compound, space group, theory, result
NpNa5O4, No. 12, r2SCAN+U, first-neighbor distance r(Np–O) 2.18 angstrom; first-neighbor distance r(Na–O) 2.31 angstrom
In2TlNaBr4, No. 10, r2SCAN+rVV10, first-neighbor distance r(Na–Br) 3.04 angstrom; first-neighbor distance r(In–Br) 3.21 angstrom; first-neighbor distance r(Tl–Br) 3.23 angstrom
NiRbPO4, No. 148, r2SCAN+U, first-neighbor distance r(P–O) 1.52 angstrom; first-neighbor distance r(Ni–O) 2.07 angstrom; first-neighbor distance r(Rb–O) 2.84 angstrom
Ba6Ag5In, Immm, r2SCAN, first-neighbor distance r(Ba–Ag) 3.51 angstrom; first-neighbor distance r(Ba–In) 3.59 angstrom
IrSrBa2O6, No. 225, r2SCAN, first-neighbor distance r(Ir–O) 1.92 angstrom; first-neighbor distance r(Sr–O) 2.36 angstrom; first-neighbor distance r(Ba–O) 3.04 angstrom
CuGaTiTe3, P21/m, r2SCAN+rVV10, first-neighbor distance r(Cu–Te) 2.57 angstrom; first-neighbor distance r(Ti–Te) 2.69 angstrom; first-neighbor distance r(Ga–Te) 3.04 angstrom
C10H8N2OS2, No. 2, r2SCAN+rVV10, first-neighbor distance r(C–H) 1.08 angstrom; first-neighbor distance r(C–O) 1.23 angstrom; shortest N–N distance 1.27 angstrom; first-neighbor distance r(C–N) 1.36 angstrom; shortest C–C distance 1.39 angstrom; first-neighbor distance r(C–S) 1.69 angstrom
CaPdO3, Cmcm, r2SCAN, first-neighbor distance r(Pd–O) 2.00 angstrom; first-neighbor distance r(Ca–O) 2.28 angstrom
ErHo2K3Se6, No. 12, r2SCAN+rVV10, first-neighbor distance r(Er–Se) 2.85 angstrom; first-neighbor distance r(Ho–Se) 2.86 angstrom; first-neighbor distance r(K–Se) 3.26 angstrom
C16H12CdCl2N4O2, No. 15, r2SCAN+rVV10, first-neighbor distance r(Cd–Cl) 2.59 angstrom
Bi3Zr13, No. 38, r2SCAN, first-neighbor distance r(Zr–Bi) 3.05 angstrom; shortest Zr–Zr distance 3.08 angstrom
CrS2O8, No. 146, r2SCAN+U, first-neighbor distance r(S–O) 1.42 angstrom; first-neighbor distance r(Cr–O) 1.90 angstrom
LaSrBr5, No. 11, r2SCAN+rVV10, first-neighbor distance r(La–Br) 2.93 angstrom; first-neighbor distance r(Sr–Br) 3.02 angstrom
EuSeO4, Cmcm, r2SCAN, first-neighbor distance r(Se–O) 1.65 angstrom; first-neighbor distance r(Eu–O) 2.49 angstrom
UMgTlBr6, No. 163, r2SCAN+U, first-neighbor distance r(Mg–Br) 2.70 angstrom; first-neighbor distance r(U–Br) 2.93 angstrom; first-neighbor distance r(Tl–Br) 3.33 angstrom
Pb2RbCsF6, No. 38, r2SCAN, first-neighbor distance r(Pb–F) 2.25 angstrom; first-neighbor distance r(Rb–F) 2.82 angstrom; first-neighbor distance r(Cs–F) 2.94 angstrom
MnRu4Ge3, I4/mmm, r2SCAN, first-neighbor distance r(Ru–Ge) 2.55 angstrom; first-neighbor distance r(Mn–Ru) 2.61 angstrom
ScMgCu3Se4, No. 215, r2SCAN, first-neighbor distance r(Sc–Se) 2.50 angstrom; first-neighbor distance r(Cu–Se) 2.51 angstrom; first-neighbor distance r(Mg–Se) 2.54 angstrom
CrCu2RbS4, No. 40, r2SCAN, first-neighbor distance r(Cr–S) 2.13 angstrom; first-neighbor distance r(Cu–S) 2.27 angstrom; first-neighbor distance r(Rb–S) 3.40 angstrom
Sn7Ir3Ca, No. 167, r2SCAN, first-neighbor distance r(Ir–Sn) 2.72 angstrom; first-neighbor distance r(Ca–Ir) 3.45 angstrom
Ti3Zn2In, P4/mmm, r2SCAN, first-neighbor distance r(Ti–Zn) 2.76 angstrom; shortest In–In distance 2.88 angstrom
CaMg2Ga, P4/nmm, r2SCAN, first-neighbor distance r(Mg–Ga) 2.82 angstrom; first-neighbor distance r(Ca–Ga) 3.14 angstrom
GeHTe, No. 2, r2SCAN+rVV10, shortest H–H distance 0.75 angstrom; first-neighbor distance r(Ge–Te) 2.71 angstrom
Ga3OsBa, No. 221, r2SCAN, first-neighbor distance r(Os–Ga) 2.42 angstrom; first-neighbor distance r(Ba–Ga) 3.43 angstrom
PbAgLa, No. 186, r2SCAN, first-neighbor distance r(Ag–Pb) 2.91 angstrom; first-neighbor distance r(La–Ag) 3.24 angstrom
Hf2CoCu, P4/mmm, r2SCAN, first-neighbor distance r(Hf–Co) 2.75 angstrom; first-neighbor distance r(Hf–Cu) 2.79 angstrom
Au6Cu6Sc, No. 71, r2SCAN, shortest Cu–Cu distance 2.53 angstrom; first-neighbor distance r(Cu–Au) 2.64 angstrom; first-neighbor distance r(Sc–Au) 2.94 angstrom
GaPt4La, No. 187, r2SCAN, first-neighbor distance r(Pt–Ga) 2.63 angstrom; shortest Pt–Pt distance 2.65 angstrom; first-neighbor distance r(La–Ga) 3.20 angstrom
ScK3Cl6, No. 148, r2SCAN+rVV10, first-neighbor distance r(Sc–Cl) 2.50 angstrom; first-neighbor distance r(K–Cl) 3.07 angstrom
SnPdBaSb, No. 63, r2SCAN+rVV10, first-neighbor distance r(Pd–Sb) 2.64 angstrom; first-neighbor distance r(Pd–Sn) 2.71 angstrom; first-neighbor distance r(Ba–Sb) 3.59 angstrom
Sn4Pt2Rh, No. 12, r2SCAN, first-neighbor distance r(Rh–Sn) 2.67 angstrom; first-neighbor distance r(Pt–Sn) 2.70 angstrom
Nb2Te3, No. 11, r2SCAN, first-neighbor distance r(Nb–Te) 2.70 angstrom